Calculated properties

orthorhombic CH4N2Se in P21212 was studied in TASK, where its CBM effective mass equals 1.67 mₑ.

tetragonal GdAu2Si2 in P4/nmm was studied in PBEsol+U, where its magnetization M equals 1.43 Bohr magnetons per atom.